Compound  Space group  Theory  Result
orthorhombic Li2SOH2  Pmn2_1, #31  HSE06  crystallographic density Dx 1.594 g/cm^3; average nearest-neighbor distance ⟨dNN⟩ 1.434 Å; unit cell dimension a 5.507 Å; unit cell dimension b 4.724 Å; length of lattice vector c 5.122 Å; average O nearest-neighbor distance 0.964 Å
SnIn4S7  P-3m1  r²SCAN+rVV10  crystallographic density Dx 4.893 g/cm^3; average nearest-neighbor distance ⟨dNN⟩ 2.626 Å; unit cell dimension a 3.839 Å; length of lattice vector c 21.34 Å; first-shell ⟨d⟩ at the S site 2.710 Å